DFT-r2SCAN predicts that Nb5CoZn4 (space group P4/mmm) (on the lattice of Hf5CoZn4) has a net spin moment of 0.24 μB/atom.
BEEF-vdW predicts that TbPtBi (space group F-43m, no. 216) (constrained to the TbPtSb lattice) has a density of electronic states g(E) within roughly 0.2 eV on either side of the Fermi level of 2.059 states/eV per atom, a Fermi velocity averaged over the Fermi surface of 0.442 10⁵ m/s, a spin polarization ratio near the Fermi energy of -94.27 % and a maximum local spin moment of 5.705 μ_B.
DFT-PBEsol gives Sn<sub>3</sub>Ge<sub>5</sub> (space group P-43m, no. 215) (remark: without LO-TO splitting) a highest Γ-point phonon frequency of 246 cm⁻¹.
vdW-DF2 gives Cr<sub>2</sub>MoVN<sub>4</sub> (space group P-6m2, no. 187) (ε<sub>biax</sub> = -0.75% in the (0001) plane) a density of electronic states g(E) within roughly 0.2 eV on either side of the Fermi level of 0.566 states/eV per atom, a strain energy per atom of 2.002 meV/atom and an average of the two in-plane principal stresses (tension taken as positive) of -4.450 GPa.